Relaxed structures from a DFT study of these cases:
- a layer of atomic O on the Si/Ti-terminated C54-TiSi2(131) surface; axes a < b < c, 9.5 O atoms/nm²
- subsurface interstitial O under the Si/Ti-terminated C54-TiSi2(131) surface; axes a < b < c
- inward diffusion of O at the Si/Ti-terminated C54-TiSi2(131) surface; axes a < b < c
- outward diffusion of O at the Si/Ti-terminated C54-TiSi2(131) surface; axes a < b < c
- the transition state for diffusion of O into the Si/Ti-terminated C54-TiSi2(131) surface; axes a < b < c

They can include metastable forms, forms that only their symmetry keeps from distorting, and reference structures, such as a clean host or a free molecule. Many lattices were held, and may come from another functional. Learned potentials proposed many of the starting structures, and made any amorphous part.

A slab (7 O, 40 Si and 20 Ti atoms), relaxed in rev-vdW-DF2 with the first 18 atoms held:
67
Lattice="8.3057 0 0 -4.139 8.8658 0 0 0 23.3" pbc="T T F"
Si -1.577 3.965 5.5
Si 1.216 3.954 5.54
Ti 3.972 3.96 5.52
Ti -2.25 8.393 5.52
Si 0.507 8.398 5.5
Si 3.299 8.387 5.54
Si 0.493 1.588 6.075
Si 3.285 1.577 6.115
Ti 6.042 1.582 6.095
Ti -0.18 6.015 6.095
Si 2.576 6.021 6.075
Si 5.368 6.01 6.115
Ti -0.194 3.316 7.821
Si 2.562 3.321 7.801
Si 5.355 3.31 7.841
Si -0.868 7.743 7.841
Ti 1.889 7.749 7.821
Si 4.646 7.754 7.801
Si 4.608 0.959 8.321
Si -1.611 5.393 8.323
Ti 1.868 0.942 8.375
Si 7.428 0.927 8.38
Si 1.204 5.36 8.382
Ti 3.952 5.375 8.367
Si 1.2 2.66 10.145
Ti 3.946 2.673 10.104
Si 6.716 2.662 10.079
Ti -2.273 7.105 10.108
Si 0.492 7.098 10.065
Si 3.275 7.096 10.134
Si 0.468 0.305 10.668
Si 3.265 0.29 10.679
Ti 6.017 0.29 10.705
Ti -0.2 4.722 10.711
Si 2.556 4.732 10.682
Si 5.347 4.723 10.671
Si 4.649 6.465 12.344
Ti -0.22 2.04 12.408
Si 2.536 2.046 12.361
Si 5.327 2.038 12.402
Si -0.904 6.47 12.376
Ti 1.852 6.486 12.379
Si -1.621 4.111 12.923
Si 0.463 8.531 12.915
Si 1.187 4.1 13.049
Si 3.303 8.497 13.007
Ti 3.909 4.109 13.136
Ti -2.269 8.507 13.059
Si 6.626 1.563 14.505
Ti 3.896 1.361 14.634
Si 0.472 5.973 14.571
Si 1.13 1.41 14.68
Ti -2.328 5.811 14.691
Si 3.304 5.969 14.658
Si 5.21 3.443 15.295
Si -0.974 7.877 15.266
Si 2.548 3.374 15.41
Ti -0.318 3.613 15.402
Si -3.646 7.983 15.517
Ti 1.753 8.199 15.537
O 1.9 6.193 15.704
O 4.199 0.022 16.194
O -1.994 4.372 16.179
O 3.955 2.931 16.346
O 1.278 3.747 16.412
O -2.236 7.411 16.353
O 3.377 8.284 16.522

A slab (7 O, 40 Si and 20 Ti atoms), relaxed in rev-vdW-DF2 with the first 18 atoms held:
67
Lattice="8.3057 0 0 -4.139 8.8658 0 0 0 23.3" pbc="T T F"
Si -1.577 3.965 5.5
Si 1.216 3.954 5.54
Ti 3.972 3.96 5.52
Ti -2.25 8.393 5.52
Si 0.507 8.398 5.5
Si 3.299 8.387 5.54
Si 0.493 1.588 6.075
Si 3.285 1.577 6.115
Ti 6.042 1.582 6.095
Ti -0.18 6.015 6.095
Si 2.576 6.021 6.075
Si 5.368 6.01 6.115
Ti -0.194 3.316 7.821
Si 2.562 3.321 7.801
Si 5.355 3.31 7.841
Si -0.868 7.743 7.841
Ti 1.889 7.749 7.821
Si 4.646 7.754 7.801
Si 4.611 0.957 8.322
Si -1.61 5.393 8.319
Ti 1.866 0.942 8.366
Si 7.425 0.929 8.374
Si 1.205 5.363 8.382
Ti 3.948 5.374 8.371
Si 1.189 2.657 10.139
Ti 3.942 2.678 10.101
Si 6.714 2.657 10.077
Ti -2.267 7.105 10.112
Si 0.499 7.098 10.08
Si 3.296 7.083 10.163
Si 0.465 0.294 10.67
Si 3.269 0.294 10.676
Ti 6.032 0.275 10.71
Ti -0.203 4.723 10.694
Si 2.539 4.734 10.681
Si 5.342 4.728 10.668
Si 2.525 2.057 12.335
Ti -0.22 2.024 12.417
Si 5.323 2.018 12.385
Si -0.867 6.455 12.414
Ti 1.886 6.479 12.431
Si 4.653 6.482 12.377
Si -1.61 4.095 12.88
Si 0.442 8.519 12.927
Ti 3.948 4.094 13.039
Ti -2.24 8.542 12.998
Si 1.189 4.083 13.087
Si 3.311 8.504 13.087
Si 6.55 1.53 14.507
Ti 3.825 1.388 14.616
Ti -2.278 5.791 14.643
Si 0.349 5.989 14.562
Si 1.003 1.32 14.711
Si 3.029 5.781 14.726
Si 5.143 3.442 15.273
Ti -0.316 3.601 15.397
Ti 1.602 8.122 15.427
Si 2.457 3.51 15.536
Si -1.379 8.038 15.542
O 4.341 6.59 15.553
O 4.099 0.013 16.122
O -2.027 4.378 16.106
Si 4.396 8.25 16.066
O 3.892 2.97 16.353
O 1.159 3.688 16.567
O 2.921 8.314 16.772
O -2.451 8.158 16.867

A slab (7 O, 40 Si and 20 Ti atoms), relaxed in rev-vdW-DF2 with the first 18 atoms held:
67
Lattice="8.3057 0 0 -4.139 8.8658 0 0 0 23.3" pbc="T T F"
Si -1.577 3.965 5.5
Si 1.216 3.954 5.54
Ti 3.972 3.96 5.52
Ti -2.25 8.393 5.52
Si 0.507 8.398 5.5
Si 3.299 8.387 5.54
Si 0.493 1.588 6.075
Si 3.285 1.577 6.115
Ti 6.042 1.582 6.095
Ti -0.18 6.015 6.095
Si 2.576 6.021 6.075
Si 5.368 6.01 6.115
Ti -0.194 3.316 7.821
Si 2.562 3.321 7.801
Si 5.355 3.31 7.841
Si -0.868 7.743 7.841
Ti 1.889 7.749 7.821
Si 4.646 7.754 7.801
Si 4.606 0.96 8.308
Si -1.609 5.389 8.322
Ti 1.862 0.939 8.388
Si 7.433 0.923 8.381
Si 1.203 5.362 8.374
Ti 3.947 5.376 8.377
Ti 3.955 2.672 10.105
Si 6.721 2.652 10.087
Ti -2.281 7.109 10.102
Si 0.5 7.085 10.069
Si 1.191 2.651 10.152
Si 3.271 7.095 10.166
Si 0.434 0.295 10.714
Si 3.274 0.286 10.673
Ti 6.006 0.283 10.667
Ti -0.209 4.713 10.685
Si 2.545 4.734 10.668
Si 5.357 4.719 10.669
Si 2.59 2.064 12.333
Si 4.617 6.483 12.33
Si 5.379 2.005 12.413
Si -0.871 6.458 12.362
Ti 1.879 6.473 12.431
Ti -0.201 1.995 12.53
Si -1.616 4.114 12.908
Ti -2.214 8.544 12.95
Si 0.498 8.527 12.885
Si 1.184 4.096 13.009
Ti 3.963 4.096 13.045
Si 3.481 8.377 13.457
Si 6.518 1.514 14.548
Si 0.328 5.951 14.54
Ti 3.928 1.357 14.64
Ti -2.432 5.845 14.648
Si 1.324 1.498 14.67
Si 3.08 5.774 14.717
Si -1.218 7.912 15.243
Si 5.141 3.454 15.291
Ti -0.361 3.675 15.422
Si 2.508 3.489 15.548
Ti 1.731 7.956 15.473
Si 4.333 8.156 15.949
O 0.648 0.871 16.115
O -2.054 4.417 16.12
O -0.055 8.729 16.115
O -2.513 7.341 16.291
O 3.923 2.983 16.402
O 1.168 3.691 16.515
O 3.006 7.933 16.886

A slab (7 O, 40 Si and 20 Ti atoms), relaxed in rev-vdW-DF2 with the first 18 atoms held:
67
Lattice="8.3057 0 0 -4.139 8.8658 0 0 0 23.3" pbc="T T F"
Si -1.577 3.965 5.5
Si 1.216 3.954 5.54
Ti 3.972 3.96 5.52
Ti -2.25 8.393 5.52
Si 0.507 8.398 5.5
Si 3.299 8.387 5.54
Si 0.493 1.588 6.075
Si 3.285 1.577 6.115
Ti 6.042 1.582 6.095
Ti -0.18 6.015 6.095
Si 2.576 6.021 6.075
Si 5.368 6.01 6.115
Ti -0.194 3.316 7.821
Si 2.562 3.321 7.801
Si 5.355 3.31 7.841
Si -0.868 7.743 7.841
Ti 1.889 7.749 7.821
Si 4.646 7.754 7.801
Si 4.61 0.96 8.32
Si -1.61 5.394 8.316
Ti 1.865 0.943 8.366
Si 7.427 0.929 8.379
Si 1.199 5.367 8.378
Ti 3.95 5.376 8.367
Si 1.187 2.66 10.137
Ti 3.938 2.679 10.103
Si 6.708 2.66 10.075
Ti -2.27 7.105 10.113
Si 0.493 7.103 10.085
Si 3.295 7.087 10.15
Si 0.469 0.296 10.673
Si 3.261 0.299 10.681
Ti 6.036 0.276 10.705
Ti -0.207 4.729 10.689
Si 2.54 4.743 10.664
Si 5.335 4.73 10.659
Ti -0.215 2.018 12.43
Si 2.533 2.048 12.372
Si 5.318 2.02 12.383
Si -0.88 6.457 12.428
Ti 1.895 6.473 12.432
Si 4.673 6.494 12.386
Si -1.623 4.084 12.882
Si 0.454 8.5 12.903
Si 1.18 4.091 13.006
Ti 3.928 4.098 13.021
Ti -2.227 8.579 13.049
Si 3.31 8.481 13.062
Si 6.541 1.479 14.498
Ti 3.911 1.295 14.63
Si 0.37 5.904 14.571
Ti -2.241 5.786 14.651
Si 3.035 5.835 14.736
Si 0.744 1.185 14.791
Si 5.22 3.408 15.209
Ti -0.403 3.546 15.224
Si 2.637 3.567 15.283
Ti 1.584 8.064 15.389
O 4.352 6.562 15.615
Si -1.446 8.007 15.626
O 1.348 2.574 15.849
O -2.001 4.349 16.111
O -0.064 8.806 16.139
Si 4.317 8.188 16.201
O 3.927 2.917 16.259
O 2.822 8.206 16.838
O -2.514 8.193 16.962

A slab (7 O, 40 Si and 20 Ti atoms), relaxed in rev-vdW-DF2 with the first 18 atoms held:
67
Lattice="8.3057 0 0 -4.139 8.8658 0 0 0 23.3" pbc="T T F"
Si -1.577 3.965 5.5
Si 1.216 3.954 5.54
Ti 3.972 3.96 5.52
Ti -2.25 8.393 5.52
Si 0.507 8.398 5.5
Si 3.299 8.387 5.54
Si 0.493 1.588 6.075
Si 3.285 1.577 6.115
Ti 6.042 1.582 6.095
Ti -0.18 6.015 6.095
Si 2.576 6.021 6.075
Si 5.368 6.01 6.115
Ti -0.194 3.316 7.821
Si 2.562 3.321 7.801
Si 5.355 3.31 7.841
Si -0.868 7.743 7.841
Ti 1.889 7.749 7.821
Si 4.646 7.754 7.801
Si 4.612 0.958 8.32
Si -1.609 5.393 8.321
Ti 1.865 0.941 8.362
Si 7.424 0.928 8.367
Si 1.201 5.367 8.384
Ti 3.95 5.376 8.372
Si 1.182 2.663 10.127
Ti 3.935 2.68 10.101
Si 6.71 2.656 10.076
Ti -2.262 7.098 10.122
Si 0.499 7.095 10.09
Si 3.296 7.08 10.162
Si 0.456 0.295 10.655
Si 3.268 0.299 10.661
Ti 6.036 0.271 10.707
Ti -0.218 4.724 10.689
Si 2.534 4.742 10.665
Si 5.335 4.724 10.676
Si 2.524 2.068 12.342
Si 5.302 2.02 12.359
Si 4.685 6.48 12.423
Ti -0.208 1.999 12.451
Si -0.881 6.448 12.466
Ti 1.901 6.469 12.451
Si -1.619 4.069 12.902
Si 0.443 8.495 12.883
Ti -2.236 8.57 12.914
Si 1.186 4.066 13.006
Ti 3.931 4.094 13.013
Si 3.321 8.476 13.105
Si 6.379 1.494 14.507
Ti 3.867 1.312 14.623
Si 0.376 5.872 14.574
Ti -2.218 5.718 14.741
Si 3.102 5.788 14.689
O 2.135 0.337 14.92
Si 0.49 1.037 14.898
Ti -0.335 3.453 15.226
Si 5.024 3.435 15.287
Si 2.306 3.61 15.357
Ti 1.53 8.031 15.394
O 4.357 6.52 15.656
Si -1.475 7.87 16.011
O 6.291 4.195 16.12
O 3.687 2.94 16.269
O -0.055 8.702 16.261
Si 4.209 8.087 16.369
O 2.695 8.043 16.923
O -2.656 8.126 17.209

A slab (7 O, 40 Si and 20 Ti atoms), relaxed in rev-vdW-DF2 with the first 18 atoms held:
67
Lattice="8.3057 0 0 -4.139 8.8658 0 0 0 23.3" pbc="T T F"
Si -1.577 3.965 5.5
Si 1.216 3.954 5.54
Ti 3.972 3.96 5.52
Ti -2.25 8.393 5.52
Si 0.507 8.398 5.5
Si 3.299 8.387 5.54
Si 0.493 1.588 6.075
Si 3.285 1.577 6.115
Ti 6.042 1.582 6.095
Ti -0.18 6.015 6.095
Si 2.576 6.021 6.075
Si 5.368 6.01 6.115
Ti -0.194 3.316 7.821
Si 2.562 3.321 7.801
Si 5.355 3.31 7.841
Si -0.868 7.743 7.841
Ti 1.889 7.749 7.821
Si 4.646 7.754 7.801
Si 4.611 0.959 8.322
Si -1.613 5.394 8.315
Ti 1.865 0.942 8.364
Si 7.421 0.929 8.374
Si 1.203 5.366 8.376
Ti 3.948 5.374 8.366
Si 1.184 2.66 10.13
Ti 3.938 2.674 10.113
Si 6.699 2.656 10.079
Ti -2.263 7.106 10.113
Si 0.493 7.102 10.08
Si 3.291 7.086 10.154
Si 0.452 0.308 10.649
Si 3.246 0.3 10.666
Ti 6.021 0.281 10.709
Ti -0.217 4.721 10.673
Si 2.542 4.733 10.662
Si 5.336 4.73 10.673
Ti -0.246 2.028 12.426
Si 2.536 2.009 12.426
Si 5.33 2.056 12.368
Si -0.813 6.453 12.41
Ti 1.926 6.465 12.435
Si 4.68 6.47 12.385
Si -1.611 4.13 12.919
Si 0.503 8.546 12.878
Si 1.182 4.079 12.982
Ti 3.912 4.102 13.004
Ti -2.272 8.531 12.968
Si 3.315 8.491 13.05
Si 6.468 1.468 14.512
Si 0.498 5.855 14.582
Ti -2.083 5.925 14.735
Si 3.216 5.86 14.713
Ti 3.672 0.974 14.839
Si 0.799 1.352 14.771
O -1.606 8.02 14.805
Si 5.106 3.396 15.17
Si 2.363 3.481 15.239
Ti -0.407 3.559 15.242
Ti 1.675 8.028 15.431
O 4.496 6.7 15.589
O 3.784 2.77 16.112
O 6.219 4.284 16.078
Si -3.843 8.337 16.215
O 0.1 8.649 16.442
Si -1.207 7.567 16.51
O 2.946 8.307 16.806
O -2.539 8.335 17.238

A slab (7 O, 40 Si and 20 Ti atoms), relaxed in rev-vdW-DF2 with the first 18 atoms held:
67
Lattice="8.3057 0 0 -4.139 8.8658 0 0 0 23.3" pbc="T T F"
Si -1.577 3.965 5.5
Si 1.216 3.954 5.54
Ti 3.972 3.96 5.52
Ti -2.25 8.393 5.52
Si 0.507 8.398 5.5
Si 3.299 8.387 5.54
Si 0.493 1.588 6.075
Si 3.285 1.577 6.115
Ti 6.042 1.582 6.095
Ti -0.18 6.015 6.095
Si 2.576 6.021 6.075
Si 5.368 6.01 6.115
Ti -0.194 3.316 7.821
Si 2.562 3.321 7.801
Si 5.355 3.31 7.841
Si -0.868 7.743 7.841
Ti 1.889 7.749 7.821
Si 4.646 7.754 7.801
Si 4.609 0.958 8.327
Si -1.611 5.391 8.319
Ti 1.865 0.943 8.37
Si 7.424 0.93 8.374
Si 1.198 5.363 8.381
Ti 3.948 5.375 8.378
Si 1.198 2.677 10.139
Ti 3.943 2.674 10.112
Si 6.719 2.665 10.07
Ti -2.277 7.104 10.103
Si 0.49 7.096 10.089
Si 3.275 7.109 10.137
Si 0.472 0.316 10.655
Si 3.274 0.284 10.667
Ti 6.003 0.294 10.693
Ti -0.211 4.735 10.717
Si 5.351 4.719 10.665
Si 2.552 4.757 10.675
Si 2.569 2.045 12.349
Si 4.6 6.468 12.269
Ti -0.208 2.041 12.398
Si 5.334 2.031 12.412
Si -0.886 6.457 12.445
Ti 1.888 6.484 12.48
Si -1.605 4.095 12.907
Si 0.477 8.546 12.931
Si 1.217 4.079 13.026
Si 3.231 8.547 12.968
Ti 3.964 4.12 13.078
Ti -2.262 8.511 13.189
Si 6.71 1.501 14.578
Si 1.192 1.669 14.6
Ti 3.87 1.317 14.68
Ti -2.406 5.733 14.682
Si 0.314 6.016 14.666
O -3.318 7.634 14.709
Si 3.057 5.69 14.925
Si 5.16 3.346 15.302
Ti -0.318 3.602 15.287
Ti 1.815 8.087 15.427
Si 2.411 3.517 15.482
Si -1.061 7.924 15.656
O 6.321 4.237 16.135
O 4.305 5.902 16.221
O 3.824 2.855 16.311
Si 4.601 7.542 16.342
O 0.201 8.847 16.255
O 3.235 8.267 16.749
O -2.203 7.854 16.947

A slab (7 O, 40 Si and 20 Ti atoms), relaxed in rev-vdW-DF2 with the first 18 atoms held:
67
Lattice="8.3057 0 0 -4.139 8.8658 0 0 0 23.3" pbc="T T F"
Si -1.577 3.965 5.5
Si 1.216 3.954 5.54
Ti 3.972 3.96 5.52
Ti -2.25 8.393 5.52
Si 0.507 8.398 5.5
Si 3.299 8.387 5.54
Si 0.493 1.588 6.075
Si 3.285 1.577 6.115
Ti 6.042 1.582 6.095
Ti -0.18 6.015 6.095
Si 2.576 6.021 6.075
Si 5.368 6.01 6.115
Ti -0.194 3.316 7.821
Si 2.562 3.321 7.801
Si 5.355 3.31 7.841
Si -0.868 7.743 7.841
Ti 1.889 7.749 7.821
Si 4.646 7.754 7.801
Si 4.618 0.958 8.34
Si -1.615 5.385 8.316
Ti 1.876 0.965 8.362
Si 7.397 0.958 8.377
Si 1.194 5.369 8.406
Ti 3.949 5.361 8.388
Si 1.184 2.695 10.133
Ti 3.938 2.669 10.12
Si 6.692 2.708 10.064
Ti -2.251 7.047 10.125
Si 0.491 7.122 10.12
Si 3.266 6.998 10.187
Si 0.457 0.18 10.273
Si 3.222 0.298 10.715
Si 2.524 4.722 10.731
Si 5.311 4.715 10.711
Ti 6.072 0.292 10.762
Ti -0.226 4.755 10.757
O 8.08 0.37 11.803
Si 2.5 2.099 12.365
Si 5.305 2.045 12.456
Ti -0.279 2.137 12.534
Si -0.909 6.518 12.509
Ti 1.904 6.525 12.532
Si 4.606 6.454 12.455
Si -1.671 4.168 12.976
Ti -2.42 8.599 12.987
Si 0.447 8.55 12.987
Ti 3.906 4.102 13.088
Si 1.187 4.156 13.103
Si 3.484 8.326 13.976
Si 6.447 1.504 14.608
Si 1.133 1.59 14.628
Si 0.3 5.93 14.629
Ti 3.799 1.379 14.688
Ti -2.288 5.754 14.799
Si 3.018 5.707 14.86
Ti -0.395 3.542 15.34
Si 4.987 3.437 15.375
Si 2.274 3.57 15.563
Ti 1.445 8.047 15.566
Si -1.757 8.167 15.579
O 4.282 6.205 16.009
O -0.303 8.799 16.145
O 6.234 4.227 16.194
Si 3.972 7.846 16.312
O 3.691 2.943 16.408
O -2.9 8.455 16.841
O 2.578 7.987 17.131

A slab (7 O, 40 Si and 20 Ti atoms), relaxed in rev-vdW-DF2 with the first 18 atoms held:
67
Lattice="8.3057 0 0 -4.139 8.8658 0 0 0 23.3" pbc="T T F"
Si -1.577 3.965 5.5
Si 1.216 3.954 5.54
Ti 3.972 3.96 5.52
Ti -2.25 8.393 5.52
Si 0.507 8.398 5.5
Si 3.299 8.387 5.54
Si 0.493 1.588 6.075
Si 3.285 1.577 6.115
Ti 6.042 1.582 6.095
Ti -0.18 6.015 6.095
Si 2.576 6.021 6.075
Si 5.368 6.01 6.115
Ti -0.194 3.316 7.821
Si 2.562 3.321 7.801
Si 5.355 3.31 7.841
Si -0.868 7.743 7.841
Ti 1.889 7.749 7.821
Si 4.646 7.754 7.801
Si 4.629 0.985 8.25
Si 7.391 0.941 8.314
Ti 1.844 0.959 8.302
Si -1.601 5.378 8.303
Si 1.211 5.356 8.403
Ti 3.955 5.371 8.41
Ti 3.941 2.665 10.129
Si 6.71 2.664 10.091
Ti -2.298 7.02 10.102
Si 0.509 7.069 10.131
Si 1.242 2.657 10.175
Si 3.331 7.072 10.249
Si 3.356 0.303 10.409
Si 0.385 0.411 10.495
Ti -0.214 4.722 10.737
Si 2.546 4.739 10.725
Si 5.336 4.695 10.73
Ti 6.025 0.266 10.759
O -2.229 8.653 11.319
Si 5.294 2.019 12.424
Ti -0.229 2.056 12.443
Si 2.512 2.125 12.46
Si 4.639 6.436 12.471
Ti 1.894 6.488 12.503
Si -0.843 6.406 12.567
Si -1.624 4.066 12.966
Si 0.434 8.509 12.981
Si 1.182 4.105 13.064
Ti 3.937 4.109 13.096
Si 3.32 8.516 13.14
Ti -2.268 8.534 13.342
Si 6.542 1.534 14.529
Ti 3.854 1.35 14.695
Ti -2.236 5.733 14.727
Si 0.354 5.956 14.692
Si 0.96 1.44 14.825
Si 3.068 5.788 14.783
Si 5.084 3.434 15.337
Ti -0.366 3.548 15.338
Si 2.364 3.553 15.398
Ti 1.667 8.118 15.443
O 4.373 6.444 15.719
Si -1.255 7.985 15.691
Si -3.788 8.132 16.045
O 4.197 0.003 16.244
O 6.275 4.261 16.207
O 3.757 2.928 16.324
O 3.04 8.341 16.721
O -2.386 8.105 16.958

A slab (7 O, 40 Si and 20 Ti atoms), relaxed in rev-vdW-DF2 with the first 18 atoms held:
67
Lattice="8.3057 0 0 -4.139 8.8658 0 0 0 23.3" pbc="T T F"
Si -1.577 3.965 5.5
Si 1.216 3.954 5.54
Ti 3.972 3.96 5.52
Ti -2.25 8.393 5.52
Si 0.507 8.398 5.5
Si 3.299 8.387 5.54
Si 0.493 1.588 6.075
Si 3.285 1.577 6.115
Ti 6.042 1.582 6.095
Ti -0.18 6.015 6.095
Si 2.576 6.021 6.075
Si 5.368 6.01 6.115
Ti -0.194 3.316 7.821
Si 2.562 3.321 7.801
Si 5.355 3.31 7.841
Si -0.868 7.743 7.841
Ti 1.889 7.749 7.821
Si 4.646 7.754 7.801
Si 4.607 0.968 8.313
Si -1.614 5.388 8.319
Ti 1.863 0.945 8.353
Si 7.425 0.932 8.378
Si 1.21 5.361 8.367
Ti 3.954 5.372 8.369
Si 1.182 2.699 10.097
Si 6.695 2.671 10.089
Ti -2.268 7.091 10.111
Si 0.516 7.07 10.085
Ti 3.938 2.666 10.153
Si 3.314 7.067 10.168
Si 3.285 0.236 10.634
Ti 6.054 0.245 10.669
Si 0.468 0.305 10.661
Ti -0.213 4.731 10.688
Si 5.361 4.742 10.704
Si 2.527 4.76 10.673
Si 2.308 1.937 12.169
Si 5.592 1.831 12.428
Ti -0.197 2.068 12.439
Si -0.88 6.462 12.423
Si 4.673 6.58 12.401
O 3.967 2.468 12.465
Ti 1.911 6.494 12.463
Si -1.624 4.128 12.92
Si 0.454 8.477 12.897
Si 1.191 4.125 13.07
Ti 3.942 4.32 13.149
Ti -2.24 8.571 13.055
Si 3.31 8.554 13.137
Ti 3.88 1.464 14.53
Si 6.54 1.607 14.595
Si 0.348 5.999 14.592
Ti -2.261 5.841 14.687
Si 0.988 1.409 14.76
Si 3.036 5.932 14.828
Si 5.041 3.532 15.348
Ti -0.333 3.604 15.301
Si 2.364 3.593 15.368
Ti 1.62 8.166 15.422
Si -1.401 8.127 15.586
O 4.385 6.669 15.66
O 4.105 0.102 16.064
O -2.027 4.35 16.148
Si 4.394 8.342 16.127
O 3.737 3.032 16.347
O 2.905 8.397 16.801
O -2.447 8.313 16.927

A slab (7 O, 40 Si and 20 Ti atoms), relaxed in rev-vdW-DF2 with the first 18 atoms held:
67
Lattice="8.3057 0 0 -4.139 8.8658 0 0 0 23.3" pbc="T T F"
Si -1.577 3.965 5.5
Si 1.216 3.954 5.54
Ti 3.972 3.96 5.52
Ti -2.25 8.393 5.52
Si 0.507 8.398 5.5
Si 3.299 8.387 5.54
Si 0.493 1.588 6.075
Si 3.285 1.577 6.115
Ti 6.042 1.582 6.095
Ti -0.18 6.015 6.095
Si 2.576 6.021 6.075
Si 5.368 6.01 6.115
Ti -0.194 3.316 7.821
Si 2.562 3.321 7.801
Si 5.355 3.31 7.841
Si -0.868 7.743 7.841
Ti 1.889 7.749 7.821
Si 4.646 7.754 7.801
Si 4.613 0.956 8.324
Si -1.613 5.392 8.327
Ti 1.867 0.942 8.368
Si 7.424 0.931 8.378
Si 1.204 5.363 8.384
Ti 3.95 5.376 8.375
Si 1.187 2.669 10.126
Ti 3.948 2.682 10.098
Si 6.705 2.666 10.071
Ti -2.266 7.105 10.12
Si 0.496 7.093 10.091
Si 3.291 7.091 10.149
Si 0.47 0.295 10.665
Si 3.277 0.285 10.663
Ti 6.02 0.28 10.711
Ti -0.214 4.722 10.714
Si 5.339 4.733 10.698
Si 2.548 4.751 10.661
Si 2.585 2.036 12.294
Ti -0.22 2.037 12.386
Si 5.304 2.022 12.404
Ti 1.904 6.484 12.434
Si 4.635 6.474 12.402
Si -0.876 6.461 12.454
Si -1.634 4.096 12.936
Si 0.424 8.515 12.942
Si 1.206 4.088 13.023
Ti 3.927 4.103 13.043
Si 3.279 8.53 13.02
Ti -2.279 8.543 13.056
Si 6.575 1.5 14.497
Si 1.292 1.778 14.464
Si 0.375 5.907 14.577
Ti 3.898 1.313 14.726
Ti -2.252 5.758 14.772
Si 3.084 5.778 14.801
O -2.513 7.872 15.086
Si 5.031 3.423 15.304
Ti -0.356 3.552 15.288
Ti 1.658 8.05 15.293
Si 2.311 3.667 15.583
O 4.323 6.153 16.028
O 6.283 4.17 16.147
O -0.043 8.718 16.191
O 3.726 2.972 16.364
Si 4.61 7.773 16.367
Si -1.18 7.532 16.532
O 3.175 8.459 16.477
O -2.528 8.067 17.486

A slab (7 O, 40 Si and 20 Ti atoms), relaxed in rev-vdW-DF2 with the first 18 atoms held:
67
Lattice="8.3057 0 0 -4.139 8.8658 0 0 0 23.3" pbc="T T F"
Si -1.577 3.965 5.5
Si 1.216 3.954 5.54
Ti 3.972 3.96 5.52
Ti -2.25 8.393 5.52
Si 0.507 8.398 5.5
Si 3.299 8.387 5.54
Si 0.493 1.588 6.075
Si 3.285 1.577 6.115
Ti 6.042 1.582 6.095
Ti -0.18 6.015 6.095
Si 2.576 6.021 6.075
Si 5.368 6.01 6.115
Ti -0.194 3.316 7.821
Si 2.562 3.321 7.801
Si 5.355 3.31 7.841
Si -0.868 7.743 7.841
Ti 1.889 7.749 7.821
Si 4.646 7.754 7.801
Si 4.607 0.955 8.329
Si -1.613 5.392 8.325
Ti 1.863 0.942 8.365
Si 7.427 0.932 8.379
Si 1.203 5.363 8.383
Ti 3.952 5.376 8.379
Si 1.19 2.67 10.131
Ti 3.942 2.675 10.106
Si 6.706 2.671 10.064
Ti -2.269 7.103 10.124
Si 0.49 7.095 10.089
Si 3.294 7.095 10.165
Si 0.471 0.307 10.66
Si 3.26 0.293 10.68
Ti 5.996 0.29 10.671
Ti -0.212 4.728 10.697
Si 2.544 4.744 10.671
Si 5.329 4.737 10.687
Ti -0.215 2.044 12.389
Si 2.533 2.025 12.352
Si 5.317 2.015 12.384
Ti 1.906 6.482 12.442
Si 4.658 6.486 12.436
Si -0.874 6.46 12.453
Si -1.611 4.07 12.896
Si 0.444 8.512 12.949
Si 3.224 8.553 12.921
Si 1.21 4.088 13.024
Ti 3.93 4.087 13.025
Ti -2.276 8.54 13.149
Si 6.571 1.506 14.509
Si 0.382 5.967 14.583
Ti 3.859 1.33 14.683
Si 1.109 1.565 14.666
Ti -2.187 5.705 14.667
Si 3.112 5.791 14.718
O -3.608 8.797 14.999
Si 5.109 3.414 15.267
Ti -0.34 3.563 15.263
Si 2.388 3.606 15.389
Ti 1.712 8.088 15.43
Si -1.254 7.919 15.673
O 4.429 6.318 15.757
O 6.305 4.236 16.14
O 0.074 8.798 16.203
O 3.78 2.947 16.282
Si 4.485 7.87 16.368
O 2.999 8.169 16.896
O -2.334 8.026 17.041

A slab (7 O, 40 Si and 20 Ti atoms), relaxed in rev-vdW-DF2 with the first 18 atoms held:
67
Lattice="8.3057 0 0 -4.139 8.8658 0 0 0 23.3" pbc="T T F"
Si -1.577 3.965 5.5
Si 1.216 3.954 5.54
Ti 3.972 3.96 5.52
Ti -2.25 8.393 5.52
Si 0.507 8.398 5.5
Si 3.299 8.387 5.54
Si 0.493 1.588 6.075
Si 3.285 1.577 6.115
Ti 6.042 1.582 6.095
Ti -0.18 6.015 6.095
Si 2.576 6.021 6.075
Si 5.368 6.01 6.115
Ti -0.194 3.316 7.821
Si 2.562 3.321 7.801
Si 5.355 3.31 7.841
Si -0.868 7.743 7.841
Ti 1.889 7.749 7.821
Si 4.646 7.754 7.801
Si 4.613 0.957 8.325
Si -1.612 5.393 8.317
Ti 1.865 0.942 8.371
Si 7.427 0.927 8.378
Si 1.2 5.367 8.375
Ti 3.949 5.374 8.366
Si 1.187 2.665 10.131
Ti 3.943 2.677 10.101
Si 6.716 2.65 10.086
Ti -2.267 7.105 10.114
Si 0.494 7.102 10.079
Si 3.297 7.089 10.147
Si 0.466 0.299 10.689
Si 3.27 0.293 10.683
Ti 6.035 0.267 10.724
Ti -0.21 4.726 10.68
Si 2.543 4.74 10.662
Si 5.336 4.731 10.664
Si 2.544 2.055 12.339
Si 5.296 2.026 12.38
Si -0.876 6.451 12.419
Ti 1.878 6.488 12.4
Si 4.663 6.482 12.395
Ti -0.206 2.013 12.486
Si -1.623 4.087 12.882
Si 1.18 4.116 13.003
Ti 3.92 4.11 13.047
Ti -2.228 8.55 12.981
Si 0.44 8.492 12.954
Si 3.32 8.473 13.1
Si 6.464 1.439 14.464
Si 0.349 5.942 14.584
Ti 3.855 1.35 14.668
Si 1.165 1.425 14.686
Ti -2.256 5.757 14.657
Si 3.069 5.847 14.665
Ti -0.357 3.57 15.204
Si 2.339 3.545 15.323
Si 5.021 3.456 15.302
Ti 1.568 8.016 15.469
O 4.337 6.659 15.55
Si -1.46 7.97 15.651
O 0.201 0.823 15.989
O 6.264 4.261 16.101
O -0.093 8.793 16.159
O 3.714 3.003 16.322
Si 4.285 8.095 16.501
O -2.465 7.955 17.048
O 2.75 7.972 17.001
